With r²SCAN, we obtain for the (11-20) surface of BaTaRhO6 (P312) (7.9 Å film) a valence band maximum below the vacuum level of 5.9 eV. Calculations on a sheet of Ta2AgF12 (P-1) (2 layers) with r²SCAN+SOC yield a work function φ of 8.8 eV. Calculations on silicon incorporated on the tin sublattice (SiSn) in Rh7Sn (Fm-3m) (site fraction 1/4) with SevenNet-l3i5 (machine-learned potential) yield a substitution energy E_sub of -0.8 eV. With r²SCAN+SOC, we obtain for Cd substituting for Ca in Ba2CaBiO6 (R-3) (1 in 4) a substitution energy E_sub of 4.1 eV.